1. amorphous multicomponent oxide with In, Ga and Zn cations in a mole ratio of 10:1:1, O atom (bonded to 1 In, 1 Ga and 1 Zn at 1.84 to 2.14 Å), quenched structure 5, no defects: r2SCAN with semicore states (remark: such values missed their lab check; a learned potential made the glass; the sign means little, as η is near 1) ¹⁷O C_Q 3.65 MHz
2. amorphous In-Ga-Zn oxide (In:Ga:Zn = 3:1:1), O atom (bonded to 4 In; 2.90 Å from the defect) at an O vacancy (charge +2; the missing O was bonded to 2 In and 1 Ga; nearest metals Ga at 2.1 Å, In at 2.2 Å, In at 2.3 Å, In at 3.1 Å and Zn at 3.4 Å): HSE06 on r2SCAN geometries (remark: such values missed their lab check; a learned potential made the glass) ¹⁷O C_Q -1.89 MHz
3. In-Zn-O in the amorphous phase (In:Zn at. ratio 1:3), O atom (neighbours Zn at 1.95 Å (which has 4 O), Zn at 1.97 Å (4 O), Zn at 1.97 Å (4 O), Zn at 2.05 Å (6 O); 3.33 Å from the defect) at interstitial H (charge -1; as H on metal; nearest metals Zn at 1.6 Å, Zn at 1.9 Å, In at 2.2 Å, Zn at 3.0 Å and Zn at 3.1 Å): r²SCAN (remark: such values missed their lab check; a learned potential made the glass; usually not the lowest form at this charge) ¹⁷O C_Q -3.09 MHz, EFG asymmetry parameter η 0.88
4. In-Zn-O in the amorphous phase (In:Zn at. ratio 1:1), O atom (bonded to 2 In and 2 Zn at 1.96 to 2.22 Å), quenched structure 5, no defects: r2SCAN with semicore states (remark: such values missed their lab check; a learned potential made the glass) ¹⁷O C_Q 3.77 MHz
5. In-Ga-O in the amorphous phase (In:Ga at. ratio 2:1), O atom (bonded to 2 In and 1 Ga; to 3 In and 1 Ga without the defect; 2.83 Å from the defect) at an O vacancy holding one H (charge +1; as H on metal; the missing O was bonded to 1 In and 2 Ga; nearest metals In at 1.6 Å, Ga at 1.9 Å, Ga at 3.2 Å, In at 3.2 Å and Ga at 3.3 Å): HSE06 on r2SCAN geometries (remark: such values missed their lab check; a learned potential made the glass; includes a lasting rearrangement of the glass) ¹⁷O C_Q 5.16 MHz
6. amorphous Ga2O3, O atom (bonded to 3 Ga; 3.61 Å from the defect) (the lower in coupling of 2 such) at interstitial H (charge -1; as a hydroxyl; nearest metals Ga at 2.3 Å, Ga at 2.5 Å, Ga at 2.7 Å, Ga at 2.8 Å and Ga at 3.0 Å): LAK on r2SCAN geometries (remark: such values missed their lab check; a learned potential made the glass; metals trap two of the electrons; includes a lasting rearrangement of the glass) ¹⁷O C_Q 4.28 MHz
7. In-Ga-O in the amorphous phase (In:Ga at. ratio 1:1), O atom (bonded to 2 In and 2 Ga; to 2 In and 1 Ga without the defect; 2.73 Å from the defect) at interstitial H (charge -1; as H on metal; nearest metals Ga at 1.8 Å, In at 2.1 Å, In at 2.3 Å, In at 3.0 Å and Ga at 3.3 Å): LAK on r2SCAN geometries (remark: such values missed their lab check; a learned potential made the glass; usually not the lowest form at this charge) ¹⁷O C_Q 4.44 MHz
8. amorphous Ga-Zn oxide (Ga:Zn = 5:1), O atom (bonded to 2 Ga and 1 Zn; 3.03 Å from the defect) at interstitial H (charge -1; as H on metal; nearest metals Zn at 1.7 Å, Ga at 1.7 Å, Zn at 2.8 Å, Ga at 3.1 Å and Ga at 3.1 Å): HSE06 on r2SCAN geometries (remark: such values missed their lab check; a learned potential made the glass; usually not the lowest form at this charge; the sign means little, as η is near 1) ¹⁷O C_Q 5.22 MHz
9. amorphous multicomponent oxide with In, Ga and Zn cations in a mole ratio of 4:1:1, O atom (bonded to 2 In and 1 Zn; 3.52 Å from the defect) at interstitial H (charge -1; as H on metal; nearest metals Ga at 1.6 Å, In at 2.0 Å, In at 3.1 Å, In at 3.3 Å and In at 3.4 Å): r²SCAN (remark: such values missed their lab check; a learned potential made the glass; usually not the lowest form at this charge; includes a lasting rearrangement of the glass) ¹⁷O C_Q 5.30 MHz, EFG asymmetry parameter η 0.61
10. Ga-Zn-O in the amorphous phase (Ga:Zn at. ratio 1:1), O atom (bonded to 1 Ga and 3 Zn at 1.87 to 2.12 Å), quenched structure 8, no defects: LAK on r2SCAN geometries (remark: such values missed their lab check; a learned potential made the glass) ¹⁷O C_Q 2.29 MHz
11. amorphous In-Ga oxide (In:Ga = 3:1), O atom (bonded to 3 In and 1 Ga; to 2 In and 1 Ga without the defect; 3.43 Å from the defect) at interstitial H (charge -1; as a hydroxyl; nearest metals In at 2.6 Å, In at 2.6 Å, In at 3.0 Å, In at 3.0 Å and Ga at 3.2 Å): LAK on r2SCAN geometries (remark: such values missed their lab check; a learned potential made the glass; it may ionize in a larger cell; metals trap two of the electrons, and in HSE06 such forms are almost never as stable as charge +1; includes a lasting rearrangement of the glass) ¹⁷O C_Q -2.36 MHz
12. amorphous multicomponent oxide with In, Ga and Zn cations in a mole ratio of 2:3:1, O atom (bonded to 3 Ga at 1.84 to 1.98 Å), quenched structure 5, no defects: LAK on r2SCAN geometries (remark: such values missed their lab check; a learned potential made the glass) ¹⁷O C_Q 5.54 MHz
13. Ga-Zn-O in the amorphous phase (Ga:Zn at. ratio 1:2), O atom (bonded to 1 Ga and 3 Zn; 3.66 Å from the defect) at an O vacancy with one H 3.9 Å away (charge -1; as H on metal; the missing O was bonded to 4 Zn; the metals nearest to the vacant site are Zn at 1.6 Å, Zn at 1.8 Å, Zn at 1.9 Å, Zn at 2.1 Å and Zn at 2.9 Å): LAK on r2SCAN geometries (remark: such values missed their lab check; a learned potential made the glass; it may ionize in a larger cell; metals trap two of the electrons, and in HSE06 such forms are almost never as stable as charge +1) ¹⁷O C_Q -3.71 MHz
14. amorphous In-Ga-Zn oxide (In:Ga:Zn = 1:3:6), O atom (bonded to 2 Ga and 1 Zn at 1.85 to 1.96 Å), defect-free, quenched sample 8: LAK on r2SCAN geometries (remark: such values missed their lab check; a learned potential made the glass) ¹⁷O C_Q 4.61 MHz
15. In-Ga-O in the amorphous phase (In:Ga at. ratio 1:2), O atom (bonded to 1 In and 2 Ga at 1.85 to 2.16 Å) (the lower in coupling of 2 such), quenched structure 6, no defects: r2SCAN with semicore states (remark: such values missed their lab check; a learned potential made the glass) ¹⁷O C_Q 3.23 MHz
16. In-Zn-O in the amorphous phase (In:Zn at. ratio 2:1), O atom (bonded to 2 In and 2 Zn; 2.97 Å from the defect) at interstitial H (charge -1; as H on metal; nearest metals In at 1.8 Å, Zn at 2.2 Å, Zn at 2.5 Å, In at 2.7 Å and In at 3.0 Å): r²SCAN (remark: such values missed their lab check; a learned potential made the glass; usually not the lowest form at this charge; includes a lasting rearrangement of the glass) ¹⁷O C_Q 1.20 MHz, EFG asymmetry parameter η 0.54